Calculated properties

* beta-Si3N4, point defect C(i), charge state 0, Cs symmetry: r²SCAN length of the defect's C-N bond 1.405 Å, total spin magnetic moment 2 μB